Ru7Ni3 (P-6m2)
functional: PBEsol
ΔHf: 0.07 eV/atom

Co2Pt3Ni (P4/mmm)
functional: r2SCAN
remark: doubtful: it includes the strain energy of another functional's geometry
ΔHf: -0.14 eV/atom

RuIr4Co3 (P4/mmm)
functional: PBEsol
ΔHf: 0.02 eV/atom

Ti3RhCo4Ir4 (P2/m)
functional: HSE06
remark: doubtful: the cell isn't fully relaxed
ΔHf: -0.66 eV/atom